Q: What does SevenNet-l3i5 (machine-learned potential) give for Ta$_3$NbC$_4$ (tantalum niobium carbide) (Pm$\bar{3}$m) (remark: without LO-TO splitting)?
A: The top optical phonon is 530 cm⁻¹.

Task: estimate the SevenNet-l3i5 (machine-learned potential) result for Pb$_2$ZrSnO$_6$ (lead zirconium tin oxide) (P4mm) (remark: without LO-TO splitting).
Answer: top optical phonon 725 cm⁻¹